DFT results

formula  space group  theory  ΔHf [eV/atom]
In3Y6O2  No. 139  r2SCAN meta-GGA  -1.5